Computed values

a (100)-oriented As1 Ga3 In2 Sb4 surface in Imm2 (8.7 Å film) was studied in vdW-DF3-opt1, where its IP equals 4.7 eV.
Within r²SCAN, a sheet of Se4 Sn1 Zr1 is found to have an IP of 6.3 eV.
Within HLE17, the (010) surface of SrAgBiSe3 in P21/m (8.4 Å film) is found to have an IP of 6.4 eV.
a (11-20)-oriented Al1 Ca1 H1 Si1 surface in P3m1 (10.3 Å film) was studied in HSE12, where its IP equals 4.6 eV.
Within r2SCAN+rVV10, a neutral Se monovacancy (V_Se) (site 2 of 2) in a sheet of Mo4 S5 Se2 Te1 (36-atom cell) (remark: doubtful) is found to have an IP of 5.5 eV.
Within LDA, a (110)-oriented Al2 N1 P1 surface in Pmc21 (9.0 Å film) is found to have an IP of 5.5 eV.
Within r2SCAN+rVV10, a (010)-oriented Bi2 Cl1 In1 S4 surface in C2/m (5.8 Å film) is found to have an IP of 5.8 eV.
Within PBEsol, a (010)-oriented Ge1 Si1 Sn2 surface in Pm (10.6 Å film, hydrogen-capped) is found to have an IP of 4.6 eV.
A sheet of Pt4 S5 Te3 in Pm (1 layer) was studied in r2SCAN+D3(BJ) (remark: doubtful), where its IP equals 5.1 eV.
Within PBEsol, a (110)-oriented B1 Bi1 S4 Sr1 surface in C2/m (11.2 Å film) is found to have an IP of 5.4 eV.
Within r2SCAN+D3(BJ)-ATM, a (010)-oriented O3 Pd1 Ra2 surface in Immm (8.2 Å film) is found to have an IP of 2.8 eV.
Within LAK, a (010)-oriented O2 Y1 surface in C2/m (7.4 Å film) is found to have an IP of 4.3 eV.
Within r2SCAN+D3(BJ), a (100)-oriented Al1 As5 B1 Ga3 surface in Imm2 (3.8 Å film) is found to have an IP of 5.2 eV.
Within HISS+SOC, a (100)-oriented Bi1 K3 O4 surface in P-1 (12.1 Å film) is found to have an IP of 6.0 eV.
Within r2SCAN+D3(BJ), a sheet of BiSb3Se4Te2 in Cm (1 layer) is found to have an IP of 5.7 eV.
The (100) surface of CdHg2S3 in Cmc21 (18.6 Å film) was studied in rSCAN, where its IP equals 5.4 eV.
Within r²SCAN, a (100)-oriented Hg2 Mg1 Te5 Zn2 surface in Imm2 (4.4 Å film) is found to have an IP of 5.3 eV.
Within r2SCAN+rVV10, the (010) surface of BeZnTe2 in Pmc21 (14.3 Å film) is found to have an IP of 5.3 eV.
Within HISS+SOC, the (001) surface of BeTlBr3 in C2/m (16.3 Å film) is found to have an IP of 7.6 eV.
Within MS2, a (0001) film of Ge3 N4 (about 8 Å thick) is found to have an IP of 6.1 eV.
Within mTASK, a sheet of As1 S2 in C2 (2 layers) (remark: doubtful: the cells may differ in a second way, such as a distortion that only some of them made, so their differences needn't come from the stated change) is found to have an IP of 5.8 eV.
a (010)-oriented Hg1 S4 Se1 Zn4 surface in Imm2 (7.8 Å film) was studied in r²SCAN, where its IP equals 5.9 eV.
A sheet of Mo2Se3Te in P2/m (3 layers) was studied in HSE06+D3 (remark: doubtful), where its IP equals 5.5 eV.
a (11-20)-oriented As3 Ga3 In1 P1 surface in R3m (10.1 Å film) was studied in HSE06, where its IP equals 5.4 eV.
Within BEEF-vdW, a (110)-oriented Ge1 Te2 surface in I-42d (10.3 Å film) is found to have an IP of 5.3 eV.
a (11-20)-oriented Bi1 Li1 Sn3 Te5 surface in R3m (6.6 Å film) was studied in HSEsol, where its IP equals 5.0 eV.
Within HSEsol, the (100) surface of Ba2CdSb2 in Cmc21 (4.9 Å film) is found to have an IP of 3.0 eV.
The (010) surface of KLiCu2Cl4 in I222 (11.0 Å film) was studied in HISS, where its IP equals 7.3 eV.
a (010)-oriented Ga1 I5 Na4 surface in C2/m (9.1 Å film) was studied in r²SCAN, where its IP equals 5.4 eV.
a (010)-oriented Cd1 Mg1 S2 surface in Cm (4.1 Å film) was studied in r²SCAN, where its IP equals 6.6 eV.
a (100)-oriented In1 Li1 S2 surface in Pna21 (6.9 Å film) was studied in r2SCAN+D3(BJ)-ATM, where its IP equals 6.2 eV.
a (101)-oriented Sb2 Sr2 Te1 surface in I4/mmm (4.2 Å film) was studied in HSE06, where its IP equals 3.6 eV.